gas-phase reaction Ga(NMe2)3 → Ga(NMe2)2 + NMe2
functional: a collision-limit estimate on ωB97M(2)//PBE0-D3(BJ)
remark: not checked against measurements
log10 of the upper-bound first-order rate constant (s⁻¹) in the high-pressure limit at 200 °C: -14.5
log10 of the upper-bound first-order rate constant (s⁻¹) in the high-pressure limit at 300 °C: -8.4
log10 of the upper-bound first-order rate constant (s⁻¹) in the high-pressure limit at 400 °C: -4.1

gas-phase reaction Pb(NEtMe)4 → Pb(NEtMe)3 + NEtMe
functional: a collision-limit estimate on r2SCAN-D4//PBE0-D3(BJ)
remark: not checked against measurements; at the collision or kT/h limit
log10 of the upper-bound first-order rate constant (s⁻¹) in the high-pressure limit at 200 °C: 13.0
log10 of the upper-bound first-order rate constant (s⁻¹) in the high-pressure limit at 300 °C: 13.1
log10 of the upper-bound first-order rate constant (s⁻¹) in the high-pressure limit at 400 °C: 13.1

the gas-phase reaction InBr3(OH2) → InBr3 + H2O
functional: a collision-limit estimate on CCSD(T)//PBE0-D3(BJ)
remark: not checked against measurements
log10 of the upper-bound first-order rate constant (s⁻¹) in the high-pressure limit at 200 °C: 8.7
log10 of the upper-bound first-order rate constant (s⁻¹) in the high-pressure limit at 300 °C: 10.0
log10 of the upper-bound first-order rate constant (s⁻¹) in the high-pressure limit at 400 °C: 10.9

gas-phase reaction SnCl4(PMe3) → SnCl4 + PMe3
functional: a collision-limit estimate on ωB97M-V//PBE0-D3(BJ)
remark: not checked against measurements
log10 of the upper-bound first-order rate constant (s⁻¹) in the high-pressure limit at 200 °C: 9.3
log10 of the upper-bound first-order rate constant (s⁻¹) in the high-pressure limit at 300 °C: 10.8
log10 of the upper-bound first-order rate constant (s⁻¹) in the high-pressure limit at 400 °C: 11.9

the gas-phase reaction Ag(hfac)(NH3) → Ag(hfac) + NH3, hfac: hexafluoroacetylacetonato
functional: a collision-limit estimate on ωB97M-V//PBE0-D3(BJ)
remark: not checked against measurements
log10 of the upper-bound first-order rate constant (s⁻¹) in the high-pressure limit at 200 °C: 5.7
log10 of the upper-bound first-order rate constant (s⁻¹) in the high-pressure limit at 300 °C: 7.6
log10 of the upper-bound first-order rate constant (s⁻¹) in the high-pressure limit at 400 °C: 9.0

gas-phase reaction SnMe2(NMe2)2 → SnMe2(NMe2) + NMe2
functional: a collision-limit estimate on ωB97M(2)//PBE0-D3(BJ)
remark: not checked against measurements
log10 of the upper-bound first-order rate constant (s⁻¹) in the high-pressure limit at 200 °C: -9.0
log10 of the upper-bound first-order rate constant (s⁻¹) in the high-pressure limit at 300 °C: -4.0
log10 of the upper-bound first-order rate constant (s⁻¹) in the high-pressure limit at 400 °C: -0.5

gas-phase reaction SnH2(NMe2)2 → SnH(NMe2)2 + H
functional: a collision-limit estimate on r2SCAN-D4//PBE0-D3(BJ)
remark: not checked against measurements
log10 of the upper-bound first-order rate constant (s⁻¹) in the high-pressure limit at 200 °C: -12.1
log10 of the upper-bound first-order rate constant (s⁻¹) in the high-pressure limit at 300 °C: -7.0
log10 of the upper-bound first-order rate constant (s⁻¹) in the high-pressure limit at 400 °C: -3.4

gas-phase reaction SnCl3(NHiPr) → SnCl3 + NHiPr
functional: a collision-limit estimate on PBE0-D3(BJ)
remark: not checked against measurements
log10 of the upper-bound first-order rate constant (s⁻¹) in the high-pressure limit at 200 °C: -9.1
log10 of the upper-bound first-order rate constant (s⁻¹) in the high-pressure limit at 300 °C: -3.9
log10 of the upper-bound first-order rate constant (s⁻¹) in the high-pressure limit at 400 °C: -0.4

the gas-phase reaction LaCp2(tBu) → LaCp2 + tBu
functional: a collision-limit estimate on PBE0-D3(BJ)
remark: not checked against measurements
log10 of the upper-bound first-order rate constant (s⁻¹) in the high-pressure limit at 200 °C: -3.4
log10 of the upper-bound first-order rate constant (s⁻¹) in the high-pressure limit at 300 °C: 0.6
log10 of the upper-bound first-order rate constant (s⁻¹) in the high-pressure limit at 400 °C: 3.5

the gas-phase reaction Se(nPr)2 → Se(nPr) + nPr
functional: a collision-limit estimate on CCSD(T)//PBE0-D3(BJ)
remark: not checked against measurements
log10 of the upper-bound first-order rate constant (s⁻¹) in the high-pressure limit at 200 °C: -9.4
log10 of the upper-bound first-order rate constant (s⁻¹) in the high-pressure limit at 300 °C: -4.2
log10 of the upper-bound first-order rate constant (s⁻¹) in the high-pressure limit at 400 °C: -0.5

gas-phase reaction PbI3 → PbI2 + I
functional: a collision-limit estimate on PBE0-D3(BJ)
remark: not checked against measurements
log10 of the upper-bound first-order rate constant (s⁻¹) in the high-pressure limit at 200 °C: 8.4
log10 of the upper-bound first-order rate constant (s⁻¹) in the high-pressure limit at 300 °C: 9.8
log10 of the upper-bound first-order rate constant (s⁻¹) in the high-pressure limit at 400 °C: 10.7

gas-phase reaction Zn(OH) → Zn + OH
functional: a collision-limit estimate on CCSD(T)//PBE0-D3(BJ)
remark: not checked against measurements
log10 of the upper-bound first-order rate constant (s⁻¹) in the high-pressure limit at 200 °C: -4.8
log10 of the upper-bound first-order rate constant (s⁻¹) in the high-pressure limit at 300 °C: -1.4
log10 of the upper-bound first-order rate constant (s⁻¹) in the high-pressure limit at 400 °C: 1.0